At the r2SCAN+rVV10 level, a surface Ir atom (bonded to 9 Ir, and to Co of the adsorbate; level with the adsorbate-free surface's top heavy atom) beside the adsorbed product of the step CoCp(CO)2 → Co(C5H5)(CO)* + CO* on adsorbate-free Ir(111) (surface coverage 0.98 nm⁻²) (remark: the product may have lower forms) shows a min. Ir-Ir bond distance of 2.67 Å, an upper end of the Ir–Ir bond-length range of 2.76 Å and an Ir–Co(ads) bond length of 2.46 Å.